DFT results

Cs2Np2O7 in I4/mmm / r²SCAN / total magnetic moment per atom: 0.00 μ_B/atom